First-principles data

At the rev-vdW-DF2 level, a 2D sheet of InSb2Te4 shows an enthalpy of formation of -0.10 eV atom⁻¹.
According to DFT-PBEsol, cubic Hf6PdPt [Pm-3, no. 200] has an enthalpy of formation of -0.41 eV atom⁻¹.
According to WC, tetragonal AuCuGa2La [I-4m2, no. 119] (remark: doubtful: it includes the strain energy of another functional's geometry) has an enthalpy of formation of -0.56 eV atom⁻¹.
At the DFT-PBEsol level, orthorhombic ordered HfTa0.5Nb0.5Si [Pma2, no. 28] (2/2 superlattice) shows an enthalpy of formation of -0.71 eV atom⁻¹.
According to DFT-r2SCAN, monoclinic LaLuO8V2 [P2/c, no. 13] (2/2 superlattice) has an enthalpy of formation of -3.30 eV atom⁻¹.
According to DFT-r2SCAN, orthorhombic BCCoSc [Pmm2, no. 25] (2/2 superlattice) has an enthalpy of formation of -0.35 eV atom⁻¹.
At the SG4 level, Cu6SiGe [Pmm2] (1 + 1 superlattice) (remark: doubtful: it includes the strain energy of another functional's geometry) shows an enthalpy of formation of -0.11 eV atom⁻¹.
At the DFT-PBEsol level, hexagonal InTe [P6_3/mmc, no. 194] shows an enthalpy of formation of -0.27 eV atom⁻¹. Experiment gives InTe (I4/mcm) a formation enthalpy of -17.2 kcal/mol (298 K).
According to PET-OMat-S (machine-learned potential), rhombohedral AgAu2Mg4Rh [R-3m, no. 166] has an enthalpy of formation of -0.49 eV atom⁻¹.
According to DFT-HSE06, tetragonal CsSbSr [P4/nmm, no. 129] has an enthalpy of formation of -0.91 eV atom⁻¹.
According to DFT (LDA), WPt2 [Immm] (remark: doubtful: it includes the strain energy of another functional's geometry) has an enthalpy of formation of -0.37 eV atom⁻¹.
According to MACE-MPA-0 (machine-learned potential), monoclinic Cd2Mg2S4SeTeZn2 [Cm, no. 8] (1/1 superlattice) has an enthalpy of formation of -0.85 eV atom⁻¹.
At the DFT-r2SCAN level, orthorhombic AlPSbTl [Pmm2, no. 25] shows an enthalpy of formation of -0.08 eV atom⁻¹.
According to PET-MAD-S 1.6 (machine-learned potential), monoclinic LaScSiZr [C2/m, no. 12] (2/2 superlattice) has an enthalpy of formation of -0.48 eV atom⁻¹.
According to r2SCAN+D3(BJ), trigonal ordered W0.5Mo0.5PBr [P3m1, no. 156] has an enthalpy of formation of -0.26 eV atom⁻¹.
At the PBEsol+D3(BJ) level, cubic ordered CaMg0.75Cd0.25 [Im-3m, no. 229] (remark: doubtful: it includes the strain energy of another functional's geometry) shows an enthalpy of formation of -0.13 eV atom⁻¹.
At the DFT-PBEsol level, monoclinic BaCuLaS3 [P2_1/m, no. 11] shows an enthalpy of formation of -1.74 eV atom⁻¹.
According to optPBE-vdW, orthorhombic ordered TiCoSi0.5Ge0.5 [Pmc2_1, no. 26] (4/4 superlattice) (remark: doubtful: it includes the strain energy of another functional's geometry) has an enthalpy of formation of -0.67 eV atom⁻¹.
According to DFT-r2SCAN, 2H delafossite AgAlO2 has an enthalpy of formation of -2.23 eV atom⁻¹.
At the TPSS level, 3R-CuGaO2 (remark: doubtful: it includes the strain energy of another functional's geometry) shows an enthalpy of formation of -1.35 eV atom⁻¹.
According to DFT-PBEsol, Y6AsPTe4 [P2/m] (1 + 1 superlattice) has an enthalpy of formation of -1.51 eV atom⁻¹.
At the PET-MAD-S 1.6 (machine-learned potential) level, TiCu3 [Pmmn] shows an enthalpy of formation of -0.11 eV atom⁻¹.
At the DFT-PBEsol level, tetragonal AlCrV2 [P4_2/mmc, no. 131] shows an enthalpy of formation of -0.11 eV atom⁻¹.
At the SevenNet-l3i5 (machine-learned potential) level, hexagonal PdPtTe2 [P-6m2, no. 187] (4/4 superlattice) shows an enthalpy of formation of -0.31 eV atom⁻¹.
At the MACE-MPA-0 (machine-learned potential) level, tetragonal ordered NiPdGe0.5Si0.5 [P4mm, no. 99] (1/1 superlattice) shows an enthalpy of formation of -0.40 eV atom⁻¹.
At the DFT-PBEsol level, orthorhombic Al3CuPt2Rh2 [Pmmm, no. 47] (1/1 superlattice) shows an enthalpy of formation of -0.84 eV atom⁻¹.
According to MACE-MPA-0 (machine-learned potential), orthorhombic ordered Sn0.5Si0.5O2 [Cmmm, no. 65] has an enthalpy of formation of -2.18 eV atom⁻¹.
According to DFT-r2SCAN, tetragonal MnNi3Pd4 [I4/mmm, no. 139] (remark: doubtful: it includes the strain energy of another functional's geometry) has an enthalpy of formation of -0.12 eV atom⁻¹.
According to DFT-PBEsol, CsAuSeS [P2/m] (4 + 4 superlattice) has an enthalpy of formation of -0.61 eV atom⁻¹.
According to LAK, orthorhombic Ni2Pd2Si [Cmmm, no. 65] (1/1 superlattice) (remark: doubtful: it includes the strain energy of another functional's geometry) has an enthalpy of formation of -0.15 eV atom⁻¹.
According to DFT-r2SCAN, orthorhombic Co3Ir2Ni3 [Pmm2, no. 25] (1/1 superlattice) has an enthalpy of formation of 0.00 eV atom⁻¹.
At the rVV10 level, a 2D sheet of AsCo2Te2 shows an enthalpy of formation of -0.07 eV atom⁻¹.